Crystal	Symmetry	Case	Functional	Remark	Result
bare α-Al2O3(0001) slab	-	band of the Al-O stretch of O bonded to Al and Hf (one mode per cell) at the reacting site after the step HfCl3* → HfCl2* + Cl* (earlier: HfCl4 dissociates at its bond to Cl), in-plane cell area of 1.4 nm²	r2SCAN+rVV10	such values missed their lab check in r2SCAN+rVV10; other bonds also changed, which the equation doesn't show; the product may have lower forms; less sure, as it couples to atoms that were held	ω_harm 818 cm^-1
beta-Ga2O3	C2/m	Li on Ga's site next to interstitial H, charge 0, at a 4-fold site of Ga, C1 symmetry, local vibrational mode: the 2nd highest of 2, a bend or wag of H across its bond to O	HSE06 at r2SCAN's lattice	may lie within the host's longitudinal optical band	harmonic vibrational wavenumber 854 cm^-1
pristine Ir(111) slab	-	band of the scissor of NH2 bonded to two Ir (2 modes per cell) at the reacting site after the step N2H4 → NH2* + NH2* (N2H4 dissociates at its N-N bond), in-plane cell area of 1.0 nm²	r2SCAN+rVV10	such values missed their lab check in r2SCAN+rVV10; the product may have lower forms	harmonic vibrational frequency (intensity-weighted average) 1531 cm^-1; harmonic frequency of the deuterated isotopologue (D replacing H) 1129 cm^-1
amorphous SiO2 surface carrying 4.1 × 10¹⁴ OH/cm²	-	band of the bend of OH bonded to Hf and Si (the lower in wavenumber of 2 such; one mode per cell) at the reacting site after the step (O)2HfCl2* + H2O → (O)2HfCl(OH)* + HCl (earlier: HfCl4 binds at O-H and loses Cl as HCl, then the grafted group loses Cl as HCl to another O-H), in-plane cell area of 1.5 nm²	rev-vdW-DF2	such values missed their lab check in r2SCAN+rVV10; one small patch, and a learned potential made the glass; the product may have lower forms; less sure, as it couples to atoms that were held	ω_harm 492 cm^-1
OH-covered monoclinic HfO2(-111) (2.3 terminal OH nm⁻², 2.3 bridging OH nm⁻²)	-	band of the Hf-O stretch of OH bonded to two Hf (one mode per cell) at the reacting site before the step O-H* + O-MoO2Cl* → (O)2MoO2* + HCl (earlier: MoO2Cl2 binds at O-H and loses Cl as HCl), in-plane cell area of 1.3 nm²	rev-vdW-DF2	such values missed their lab check in r2SCAN+rVV10; other bonds also changed, which the equation doesn't show; less sure, as it couples to atoms that were held	ω_harm 490 cm^-1
B3 AlAs	-	H_i-O_As associate, charge +2, Cs symmetry, local vibrational mode: the 2nd highest of 7, a bend or wag of H across its bond to O	RPBE at r2SCAN's lattice	-	harmonic wavenumber for a supercell of 64 lattice sites with single-k-point sampling 1047 cm^-1
CuAu-type In0.5Ga0.5As	-	H_i-V_As associate, In and Ga in alternate (001) planes (the real alloy is mostly random), charge +2, C2v symmetry, local vibrational mode: the 3rd highest of 3, a bend or wag of H across its bonds to In and In	PBEsol at r2SCAN's lattice	the structure may be metastable in r2SCAN	harmonic wavenumber for a supercell of 64 lattice sites with single-k-point sampling 526 cm^-1
W(110), with half a layer of O in threefold hollows (2×1)	-	band of the skeletal bend at N bonded to two C and two W (mixed with the antisymmetric W-N stretch of N bonded to two C and two W; the lower in wavenumber of 2 such; one mode per cell) at the reacting site after the step SiMe3(NMe2) → SiMe3* + NMe2*, 1.1 nm² cell	GGA-PBEsol	such values missed their lab check in r2SCAN+rVV10; the product may have lower forms	ω_harm 447 cm^-1
amorphous InGaZnO4 surface carrying 6.9 × 10¹⁴ OH/cm²	-	band of the Ga-O stretch of O bonded to Ga and Si (one mode per cell) at the reacting site before the step O-SiH2(NHtBu)* + H2O → O-SiH2(OH)* + tBuNH2 (earlier: SiH2(NHtBu)2 binds at O-H and loses NHtBu as tBuNH2), in-plane cell area of 1.2 nm²	r2SCAN+rVV10	such values missed their lab check in r2SCAN+rVV10; one small patch, and a learned potential made the glass	ω_harm 534 cm^-1
ordered Hf0.5Zr0.5O2	Pc	O_i-Si_Hf associate, polar orthorhombic phase, Hf and Zr in alternate (001) planes, charge +2, at a 4-fold site of O, C1 symmetry, local vibrational mode: the 2nd highest of 5	r²SCAN	its lab check passed, but had no case like this	harmonic vibrational wavenumber 926 cm^-1; harmonic frequency with the defect's ²⁸Si replaced by ³⁰Si 914 cm^-1; harmonic frequency ω with an O atom 1.63 Å away from the defect's Si labeled as ¹⁸O instead of ¹⁶O 908 cm^-1
hexagonal La2O3	P-3m1	Al on La's site next to N on O's site, charge -1, at a 4-fold site of O, C1 but nearly Cs symmetry, local vibrational mode: the highest of 4, shared by the defect's Al and N	RPBE at r2SCAN's lattice	its lab check passed, but had no case like this	harmonic vibrational wavenumber 688 cm^-1
wurtzite GaN	P63mc	Al on Ga's site next to B on Ga's site, charge +1, Cs symmetry, local vibrational mode: the 2nd highest of 10 found about its light atoms	HSE06 at r2SCAN's lattice	further local modes may be missing	harmonic vibrational wavenumber 932 cm^-1
molybdenite (MoS2)	P6_3/mmc	Se_S-C_S associate, 2H polytype, at the measured lattice, charge 0, C3v symmetry, local vibrational mode: the highest of 3, 2-fold degenerate	GGA-PBEsol	-	harmonic vibrational wavenumber 627 cm^-1
alpha-quartz GeO2	-	V_O-P_Ge associate, charge -1, C1 symmetry, local vibrational mode: the 3rd highest of 7, mostly of atoms other than the defect's P, in a phonon gap	r²SCAN	its lab check passed, but had no case like this	harmonic vibrational wavenumber 678 cm^-1; harmonic frequency ω with an O atom 1.58 Å away from the defect's P labeled as ¹⁸O instead of ¹⁶O 662 cm^-1
pristine Al(111) slab	-	band of the skeletal bend at C bonded to O and Ru (mixed with the symmetric Ru-C stretch of C bonded to O and Ru; skeletal bend at Ru bonded to three Al and six C; the highest in wavenumber of 3 such; 2 modes per cell) at the reacting site after the step Ru(dmbd)(CO)3 → Ru(dmbd)(CO)2* + CO* (dmbd = 2,3-dimethylbutadiene), in-plane cell area of 1.1 nm²	r2SCAN+rVV10	such values missed their lab check in r2SCAN+rVV10; the product may have lower forms	harmonic vibrational frequency (intensity-weighted average) 530 cm^-1; harmonic frequency of the deuterated isotopologue (D replacing H) 525 cm^-1
wurtzite ZnO	P6_3mc	Na_Zn-N_O associate, charge +4, C1 symmetry, local vibrational mode: the 2nd highest of 5 found about its light atoms, mainly a stretch of O-N	PBEsol at r2SCAN's lattice	its lab check passed, but had no case like this; further local modes may be missing	harmonic vibrational wavenumber 1266 cm^-1
zinc blende Si0.5Ge0.5	-	O_i-V_Ge associate, an ordered alloy, charge 0, C2v symmetry, local vibrational mode: the highest of 5, an asymmetric Si-O-Si stretch	PBEsol at r2SCAN's lattice	-	harmonic wavenumber for a supercell of 64 lattice sites with single-k-point sampling 813 cm^-1
hydrogen-terminated silicon (100)-(2×1) with one hydrogen atom at each end of every dimer	-	band of the bend of SiH bonded to three Si (the higher in wavenumber of 2 such; one mode per cell) at the reacting site after the step Si-H* + Ir(acac)3 → Si-Ir(acac)2* + Hacac, in-plane cell area of 1.2 nm²	r2SCAN+rVV10	the product may have lower forms	ω_harm 683 cm^-1; harmonic frequency of the deuterated isotopologue (D replacing H) 500 cm^-1
amorphous Si3N4 surface terminated with 4.3 NH2 and 4.3 NH groups per nm²	-	band of the Si-N stretch of NH2 bonded to Hf and Si (one mode per cell) at the reacting site after the step N-H* + HfCl4 → N-HfCl3* + HCl, in-plane cell area of 1.2 nm²	r2SCAN+rVV10	such values missed their lab check in r2SCAN+rVV10; one small patch, and a learned potential made the glass; the product may have lower forms	ω_harm 760 cm^-1; harmonic frequency of the deuterated isotopologue (D replacing H) 740 cm^-1
diamond-cubic Ge	-	Li_i-B_Ge associate, at the measured lattice, charge 0, C3v symmetry, local vibrational mode: the 2nd highest of 4, 2-fold degenerate	GGA-PBEsol	may depend on the cell's size and k-points	harmonic vibrational wavenumber 486 cm^-1
3C-SiC	-	V_Si-P_Si associate, 3C polytype, charge -1, Cs symmetry, local vibrational mode: the 2nd highest of 3, mostly of atoms other than the defect's P, in a phonon gap	PBEsol at r2SCAN's lattice	its lab check passed, but had no case like this	harmonic vibrational wavenumber 712 cm^-1
bixbyite In2O3	Ia-3	N on O's site next to W on In's site, charge +2, C1 symmetry, local vibrational mode: the 4th highest of 6, in a phonon gap	r²SCAN	its lab check passed, but had no case like this	harmonic vibrational wavenumber 279 cm^-1; harmonic wavenumber after ¹⁴N → ¹⁵N isotopic substitution at the defect N atom 277 cm^-1
Mo(110)-(2×1)-O with O in threefold hollows at half-monolayer coverage	-	band of the antisymmetric Mo-N stretch of NH2 bonded to two Mo (one mode per cell) at the reacting site after the step NH3 → NH2* + H* (NH3 dissociates at a bond to H), in-plane cell area of 1.1 nm²	r2SCAN+rVV10	such values missed their lab check in r2SCAN+rVV10; the product may have lower forms	ω_harm 368 cm^-1; harmonic frequency of the deuterated isotopologue (D replacing H) 346 cm^-1
zinc blende GaAs	F-43m	B_Ga-As_Ga associate, charge +2, Cs symmetry, local vibrational mode: the 2nd highest of 3	RPBE at r2SCAN's lattice	-	harmonic wavenumber for a supercell of 64 lattice sites with single-k-point sampling 525 cm^-1